DFT results

With hybrid DFT (HSE06), we obtain for Cu2GeO3 (#36) a calculated minimum direct energy gap of 2.50 eV, a ρ of 3.39 g/cm³ and an energy relative to competing phases of 74 meV atom⁻¹.

Calculations on K4TeO5 (#2) with hybrid DFT (HSE06) yield a calculated minimum direct energy gap of 3.74 eV.